{"compound": "cubic Cu", "space_group": "Fm-3m, #225", "system": "Zn-N pair (Zn on Cu's site and interstitial N), 108-site cell, d_pair = 3.16 Å, 3 host neighbors in common, CN(N–Cu) = 6", "method": "DFT-r2SCAN", "shortest N-Cu interatomic distance [angstrom]": 1.91}